Within r²SCAN, Pd7GeSi6 (P4/mmm) is found to have a N(E) within ~0.4 eV of EF of 0.336 states/eV per atom.

Within r²SCAN, Fe2Ni9Pb (P4/mmm, tetragonal) is found to have a N(E) within ~0.4 eV of EF of 0.567 states/eV per atom, a DOS spin polarization near EF of -50.04 %, a largest local magnetic moment (spin contribution) of 3.213 μ_B and an orbital magnetic moment μL of the most magnetic species of 0.036 μ_B.

Within GGA-PBEsol, MnFe6Ge6 (Immm, orthorhombic) is found to have a N(E) within ~0.4 eV of EF of 0.858 states/eV per atom, a DOS spin polarization near EF of -51.07 % and a largest local magnetic moment (spin contribution) of 3.471 μ_B.

Within vdW-DF-cx, In2GaAs3 (C2/m, monoclinic) (biaxially strained by -1% in the (001) plane) is found to have a N(E) within ~0.4 eV of EF of 0.312 states/eV per atom.

Ba2MnSe4 (Fmmm, orthorhombic) (-3% [100] uniaxial strain) was studied in BEEF-vdW (remark: not the ground state; doubtful: the average over energy may be far from the value at the Fermi level itself, and can even change the other way), where its N(E) within ~0.4 eV of EF equals 0.669 states/eV per atom.

Within r²SCAN, GdAg2In (Fm-3m, cubic) is found to have a N(E) within ~0.4 eV of EF of 0.361 states/eV per atom, a DOS spin polarization near EF of -17.47 % and a largest local magnetic moment (spin contribution) of 6.862 μ_B.

WVO4 (I4_1md, tetragonal) (+3% [100] uniaxial strain) was studied in optB88-vdW, where its N(E) within ~0.4 eV of EF equals 0.408 states/eV per atom.

Within vdW-DF3-opt2, SnPt2MoSe8 (P2/m, monoclinic) is found to have a N(E) within ~0.4 eV of EF of 0.401 states/eV per atom.

Within GGA-PBEsol, Ta16Cu2Au2AlGa3 (I422) is found to have a N(E) within ~0.4 eV of EF of 0.674 states/eV per atom.

Within GGA-PBEsol, Ag2Te2O7 (Imma) (+0.75% biaxial strain in the (001) plane) (remark: doubtful: the average over energy may be far from the value at the Fermi level itself, and can even change the other way) is found to have a N(E) within ~0.4 eV of EF of 0.328 states/eV per atom.

Ti6Al3C2N (P6_322, hexagonal) (biaxially strained by -0.75% in the (0001) plane) was studied in GGA-PBEsol, where its N(E) within ~0.4 eV of EF equals 0.411 states/eV per atom, its strain-induced change in total energy equals 1.821 meV per atom and its half-trace of the in-plane stress tensor (compression negative) equals -2.467 GPa.

Within GGA-PBEsol, Mn2IrCo2PdGa2 (Fmm2, orthorhombic) is found to have a N(E) within ~0.4 eV of EF of 0.520 states/eV per atom, a DOS spin polarization near EF of 32.18 %, a largest local magnetic moment (spin contribution) of 3.298 μ_B and a relative energy vs. P-4m2 ordering of 43.15 meV per atom.

Within r2SCAN+rVV10, Mg3WPd12 (P4/mmm, tetragonal) (at 12 GPa) is found to have a N(E) within ~0.4 eV of EF of 0.658 states/eV per atom.

V2Sn2S3Se5 (P3m1, trigonal) (collinear AFM, moments changing sign from one (10-10) plane to the next) was studied in MGGAC, where its N(E) within ~0.4 eV of EF equals 0.406 states/eV per atom and its largest local magnetic moment (spin contribution) equals 1.441 μ_B.

Within OFR2, Ta2NbIr3Ga3 (Amm2, orthorhombic) (ordered Amm2 structure with 67% unlike-atom pairs) is found to have a N(E) within ~0.4 eV of EF of 0.371 states/eV per atom.

Within r²SCAN, Fe5PdNi6 (Cmmm, orthorhombic) (-3% [100] uniaxial strain) is found to have a N(E) within ~0.4 eV of EF of 0.648 states/eV per atom, a DOS spin polarization near EF of -57.20 % and a largest local magnetic moment (spin contribution) of 3.008 μ_B.